{"formula": "ordered Hf0.5Zr0.25Ti0.25Si", "sg": "Pm", "case": "under biaxial strain of +4.5% in the (001) plane", "xc": "r²SCAN", "density of states within about 0.2 eV of the Fermi level [states/eV per atom]": 0.274, "energy relative to the unstrained cell [meV/atom]": 55.19, "mean in-plane stress, positive in tension [GPa]": 11.15}
{"formula": "PdNi", "sg": "R-3m", "xc": "PBE", "magnetic moment [μB/atom]": 0.5}
{"formula": "ordered Hf0.25Zr0.75O2", "sg": "I-42m", "case": "under biaxial strain of +0.8% in the (110) plane", "xc": "PET-OMAD-S (machine-learned potential)", "volume [Å³/atom]": 11}
{"formula": "FeMnSSe", "case": "sheet, +2.4% in-plane uniaxial strain perpendicular to the shortest lattice vector", "xc": "LDA", "remark": "doubtful", "magnetic moment [μB/atom]": 0.3}
{"formula": "WSnO5", "sg": "I4mm", "xc": "HSE06", "calculated band gap [eV]": 3.8}
{"formula": "TlFeO3", "sg": "R-3c", "case": "no spin", "xc": "rVV10", "calculated band gap [eV]": 0.0}
{"formula": "SnSe2", "case": "sheet", "xc": "r²SCAN", "electron affinity [eV]": 5.2}
{"formula": "schafarzikite-type NiSb2O4", "xc": "PBE", "remark": "not the ground state", "lattice constant a [Å]": 8.446, "lattice constant c [Å]": 6.076, "density [g/cm³]": 5.612, "mean distance to the nearest neighbour [Å]": 2.007, "experiment": "a = 8.367, c = 5.922 Å (tetragonal)"}